First-principles data

Calculations on gaseous SnMe2(NMe2) (name: (dimethylamido)dimethyltin) with binary-encounter-Bethe (BEB) theory on Hartree-Fock orbitals with an ωB97M-V threshold (remark: not checked against measurements) yield a Maxwellian-averaged ionization rate coefficient at an electron temperature of 2 eV of 9.7e-16 m³/s, a Maxwellian-averaged ionization rate coefficient at an electron temperature of 3 eV of 5.4e-15 m³/s, a Maxwellian-averaged ionization rate coefficient at an electron temperature of 5 eV of 2.9e-14 m³/s and a Maxwellian-averaged ionization rate coefficient at an electron temperature of 10 eV of 1.3e-13 m³/s.
With binary-encounter-Bethe (BEB) theory on Hartree-Fock orbitals with an ωB97M-V threshold, we obtain for gaseous BHMe (name: hydrido(methyl)boron) (remark: not checked against measurements) a Maxwellian-averaged ionization rate coefficient at an electron temperature of 2 eV of 3.2e-16 m³/s, a Maxwellian-averaged ionization rate coefficient at an electron temperature of 3 eV of 1.8e-15 m³/s, a Maxwellian-averaged ionization rate coefficient at an electron temperature of 5 eV of 9.2e-15 m³/s and a Maxwellian-averaged ionization rate coefficient at an electron temperature of 10 eV of 4.2e-14 m³/s.
With binary-encounter-Bethe (BEB) theory on Hartree-Fock orbitals with an ωB97M-V threshold, we obtain for gaseous GeF2(OH)2 (name: difluorodihydroxygermane) (remark: not checked against measurements) a Maxwellian-averaged ionization rate coefficient at an electron temperature of 2 eV of 2.1e-17 m³/s, a Maxwellian-averaged ionization rate coefficient at an electron temperature of 3 eV of 3.4e-16 m³/s, a Maxwellian-averaged ionization rate coefficient at an electron temperature of 5 eV of 3.8e-15 m³/s and a Maxwellian-averaged ionization rate coefficient at an electron temperature of 10 eV of 3.1e-14 m³/s.
With binary-encounter-Bethe (BEB) theory on Hartree-Fock orbitals with an ωB97M-V threshold, we obtain for gaseous OsF4 (name: osmium tetrafluoride) (remark: not checked against measurements; Hartree-Fock's electronic state may differ from DFT's; a ground state's spin is unsure) a Maxwellian-averaged ionization rate coefficient at an electron temperature of 2 eV of 1.6e-17 m³/s, a Maxwellian-averaged ionization rate coefficient at an electron temperature of 3 eV of 2.5e-16 m³/s, a Maxwellian-averaged ionization rate coefficient at an electron temperature of 5 eV of 3.1e-15 m³/s and a Maxwellian-averaged ionization rate coefficient at an electron temperature of 10 eV of 2.8e-14 m³/s.
With binary-encounter-Bethe (BEB) theory on Hartree-Fock orbitals with an ωB97M-V threshold, we obtain for gaseous B(OEt)2 (name: diethoxoboron) (remark: not checked against measurements) a Maxwellian-averaged ionization rate coefficient at an electron temperature of 2 eV of 3.6e-16 m³/s, a Maxwellian-averaged ionization rate coefficient at an electron temperature of 3 eV of 2.4e-15 m³/s, a Maxwellian-averaged ionization rate coefficient at an electron temperature of 5 eV of 1.6e-14 m³/s and a Maxwellian-averaged ionization rate coefficient at an electron temperature of 10 eV of 9e-14 m³/s.
With binary-encounter-Bethe (BEB) theory on Hartree-Fock orbitals with an ωB97M-V threshold, we obtain for gaseous HfOCl (name: chlorooxohafnium) (remark: not checked against measurements; Hartree-Fock's electronic state may differ from DFT's) a Maxwellian-averaged ionization rate coefficient at an electron temperature of 2 eV of 4.9e-16 m³/s, a Maxwellian-averaged ionization rate coefficient at an electron temperature of 3 eV of 2.9e-15 m³/s, a Maxwellian-averaged ionization rate coefficient at an electron temperature of 5 eV of 1.5e-14 m³/s and a Maxwellian-averaged ionization rate coefficient at an electron temperature of 10 eV of 7e-14 m³/s.
Calculations on gaseous In(hfac) (name: (hexafluoroacetylacetonato)indium) with binary-encounter-Bethe (BEB) theory on Hartree-Fock orbitals with an ωB97M-V threshold (remark: not checked against measurements) yield a Maxwellian-averaged ionization rate coefficient at an electron temperature of 2 eV of 2.8e-16 m³/s, a Maxwellian-averaged ionization rate coefficient at an electron temperature of 3 eV of 2.2e-15 m³/s, a Maxwellian-averaged ionization rate coefficient at an electron temperature of 5 eV of 1.5e-14 m³/s and a Maxwellian-averaged ionization rate coefficient at an electron temperature of 10 eV of 8.9e-14 m³/s.
Calculations on gaseous MoBr (name: molybdenum monobromide) with binary-encounter-Bethe (BEB) theory on Hartree-Fock orbitals with an ωB97M-V threshold (remark: not checked against measurements; its ionization threshold is unsure; Hartree-Fock's electronic state may differ from DFT's) yield a Maxwellian-averaged ionization rate coefficient at an electron temperature of 2 eV of 7.2e-16 m³/s, a Maxwellian-averaged ionization rate coefficient at an electron temperature of 3 eV of 4.6e-15 m³/s, a Maxwellian-averaged ionization rate coefficient at an electron temperature of 5 eV of 2.3e-14 m³/s and a Maxwellian-averaged ionization rate coefficient at an electron temperature of 10 eV of 9.6e-14 m³/s.
Calculations on gaseous W(CO)4(PH3) (name: tetracarbonyl(phosphine)tungsten) with binary-encounter-Bethe (BEB) theory on Hartree-Fock orbitals with an ωB97M-V threshold (remark: not checked against measurements; Hartree-Fock's electronic state may differ from DFT's) yield a Maxwellian-averaged ionization rate coefficient at an electron temperature of 2 eV of 1.4e-15 m³/s, a Maxwellian-averaged ionization rate coefficient at an electron temperature of 3 eV of 7.4e-15 m³/s, a Maxwellian-averaged ionization rate coefficient at an electron temperature of 5 eV of 3.4e-14 m³/s and a Maxwellian-averaged ionization rate coefficient at an electron temperature of 10 eV of 1.5e-13 m³/s.
Calculations on gaseous imidazole with binary-encounter-Bethe (BEB) theory on Hartree-Fock orbitals with an ωB97M-V threshold (remark: not checked against measurements) yield a Maxwellian-averaged ionization rate coefficient at an electron temperature of 2 eV of 3.2e-16 m³/s, a Maxwellian-averaged ionization rate coefficient at an electron temperature of 3 eV of 2.2e-15 m³/s, a Maxwellian-averaged ionization rate coefficient at an electron temperature of 5 eV of 1.3e-14 m³/s and a Maxwellian-averaged ionization rate coefficient at an electron temperature of 10 eV of 6.5e-14 m³/s.
Calculations on gaseous AlH2(NEtMe) (name: (ethylmethylamido)dihydridoaluminium) with binary-encounter-Bethe (BEB) theory on Hartree-Fock orbitals with an ωB97M-V threshold (remark: not checked against measurements) yield a Maxwellian-averaged ionization rate coefficient at an electron temperature of 2 eV of 4.3e-16 m³/s, a Maxwellian-averaged ionization rate coefficient at an electron temperature of 3 eV of 3.1e-15 m³/s, a Maxwellian-averaged ionization rate coefficient at an electron temperature of 5 eV of 1.9e-14 m³/s and a Maxwellian-averaged ionization rate coefficient at an electron temperature of 10 eV of 9.9e-14 m³/s.
Calculations on gaseous P(iPr)Cl2 (name: dichloro(isopropyl)phosphine) with binary-encounter-Bethe (BEB) theory on Hartree-Fock orbitals with an ωB97M-V threshold (remark: not checked against measurements) yield a Maxwellian-averaged ionization rate coefficient at an electron temperature of 2 eV of 3.4e-16 m³/s, a Maxwellian-averaged ionization rate coefficient at an electron temperature of 3 eV of 3e-15 m³/s, a Maxwellian-averaged ionization rate coefficient at an electron temperature of 5 eV of 2.1e-14 m³/s and a Maxwellian-averaged ionization rate coefficient at an electron temperature of 10 eV of 1.1e-13 m³/s.
Calculations on gaseous AlCpH2 (name: (cyclopentadienyl)dihydridoaluminium) with binary-encounter-Bethe (BEB) theory on Hartree-Fock orbitals with an ωB97M-V threshold (remark: not checked against measurements) yield a Maxwellian-averaged ionization rate coefficient at an electron temperature of 2 eV of 6e-16 m³/s, a Maxwellian-averaged ionization rate coefficient at an electron temperature of 3 eV of 4e-15 m³/s, a Maxwellian-averaged ionization rate coefficient at an electron temperature of 5 eV of 2.3e-14 m³/s and a Maxwellian-averaged ionization rate coefficient at an electron temperature of 10 eV of 1.1e-13 m³/s.
Calculations on gaseous (SiH3)2O (name: disiloxane) with binary-encounter-Bethe (BEB) theory on Hartree-Fock orbitals with an ωB97M-V threshold (remark: not checked against measurements) yield a Maxwellian-averaged ionization rate coefficient at an electron temperature of 2 eV of 1.3e-16 m³/s, a Maxwellian-averaged ionization rate coefficient at an electron temperature of 3 eV of 1.4e-15 m³/s, a Maxwellian-averaged ionization rate coefficient at an electron temperature of 5 eV of 1.1e-14 m³/s and a Maxwellian-averaged ionization rate coefficient at an electron temperature of 10 eV of 6.1e-14 m³/s.
With binary-encounter-Bethe (BEB) theory on Hartree-Fock orbitals with an ωB97M-V threshold, we obtain for gaseous Au(CO) (name: carbonylgold) (remark: not checked against measurements; Hartree-Fock's electronic state may differ from DFT's) a Maxwellian-averaged ionization rate coefficient at an electron temperature of 2 eV of 4.4e-16 m³/s, a Maxwellian-averaged ionization rate coefficient at an electron temperature of 3 eV of 2.5e-15 m³/s, a Maxwellian-averaged ionization rate coefficient at an electron temperature of 5 eV of 1.3e-14 m³/s and a Maxwellian-averaged ionization rate coefficient at an electron temperature of 10 eV of 6e-14 m³/s.
Calculations on gaseous Ru(CO)(PH3) (name: carbonyl(phosphine)ruthenium) with binary-encounter-Bethe (BEB) theory on Hartree-Fock orbitals with an ωB97M-V threshold (remark: not checked against measurements; Hartree-Fock's electronic state may differ from DFT's; a ground state's spin is unsure) yield a Maxwellian-averaged ionization rate coefficient at an electron temperature of 2 eV of 1e-15 m³/s, a Maxwellian-averaged ionization rate coefficient at an electron temperature of 3 eV of 5.5e-15 m³/s, a Maxwellian-averaged ionization rate coefficient at an electron temperature of 5 eV of 2.6e-14 m³/s and a Maxwellian-averaged ionization rate coefficient at an electron temperature of 10 eV of 1.1e-13 m³/s.